With WC, we obtain for a (101)-oriented surface of SrCa2Au3 (space group P4/mmm) (13.8 Å film) a vacuum work function of 2.3 eV.

With MS-PBEl, we obtain for a (100)-oriented surface of Pt2Sn (space group I4/mmm) (9.8 Å film) a vacuum work function of 4.8 eV.

Calculations on a (001)-oriented surface of YAgSi (space group Pnma) (11.9 Å film) with DFT (r2SCAN) yield a vacuum work function of 2.9 eV.

With DFT-PBEsol, we obtain for a (110)-oriented surface of NbCo4Al5 (space group P4/mmm) (6.0 Å film) a vacuum work function of 4.7 eV.

Calculations on a (100)-oriented surface of ScPd5Ag2 (space group I4/mmm) (9.9 Å film) with r2SCAN+D3(BJ) yield a vacuum work function of 4.5 eV.

Calculations on a nanosheet of CoTeI with HSE03 yield a vacuum work function of 5.1 eV.

With GAM, we obtain for a (110)-oriented surface of Pt2NiCu3 (space group C2/m) (10.1 Å film) a vacuum work function of 4.6 eV.

Calculations on a neutral S-on-Se antisite (site 2 of 5) in a sheet of Hf2TaSSe5 (27-atom cell) with HISS (remark: doubtful) yield a vacuum work function of 5.0 eV.

With DFT-PBEsol, we obtain for the (0001) surface of V4Mo (space group R-3m) (13.0 Å film) a vacuum work function of 3.8 eV.

With HISS, we obtain for a (100)-oriented surface of InCu3Au4Sn4 (space group C2/m) (19.9 Å film) a vacuum work function of 4.7 eV.

Calculations on a thin film exposing the (001) face of TiPdP (about 11 Å thick (on the ordered crystal's own axes), with V for the outermost Ti) with DFT-PBEsol yield a vacuum work function of 4.3 eV.

Calculations on the (11-20) surface of Zr2S (space group P-3m1) (3.5 Å film) with hybrid DFT (HSE06) yield a vacuum work function of 3.6 eV.

With DFT-PBEsol, we obtain for a (110)-oriented surface of ScMnRh2 (space group Fm-3m) (6.5 Å film) a vacuum work function of 4.4 eV.

Calculations on a (11-20)-oriented surface of Nb2W3Mo4 (space group P-3m1) (4.5 Å film) with DFT-PBEsol yield a vacuum work function of 4.4 eV.

With r2SCAN+SOC, we obtain for a (10-10)-oriented surface of NbMo6 (space group R-3) (10.2 Å film) a vacuum work function of 4.3 eV.

With r2SCAN+SOC, we obtain for a (100)-oriented surface of SrAg3Ga2 (space group C2/m) (14.8 Å film) a vacuum work function of 3.3 eV.

With DFT (r2SCAN), we obtain for the (10-10) surface of IrRh2CoAl4 (space group R-3m) (6.0 Å film) a vacuum work function of 4.5 eV.

Calculations on the (110) surface of TiAu3Zn2 (space group P4/mmm) (4.3 Å film) with r2SCAN+D3(BJ)-ATM yield a vacuum work function of 4.4 eV.

With DFT-PBEsol, we obtain for a nanosheet of Hf2VTe6 (space group C2/m) (1 layer) a vacuum work function of 5.0 eV.

With r2SCAN+SOC, we obtain for a (110)-oriented surface of Mg4AgIn5 (space group P4/mmm) (4.5 Å film) a vacuum work function of 4.0 eV.

Calculations on a (001)-oriented surface of Au3Ag2In (space group P2/m) (19.2 Å film) with TM yield a vacuum work function of 4.4 eV.

With DFT-PBEsol, we obtain for a thin film exposing the (100) face of Y2Pd2In (about 8 Å thick, with Ge for the outermost Pd) a vacuum work function of 3.5 eV.

Calculations on a (001)-oriented surface of MgGaAs (space group C2) (15.0 Å film) with WC (remark: doubtful: the cell's symmetry or starting geometry may have kept it from a lower structure) yield a vacuum work function of 3.2 eV.

Calculations on the (110) surface of VPd2Au2 (space group I4/mmm) (5.9 Å film) with optB88-vdW yield a vacuum work function of 5.2 eV.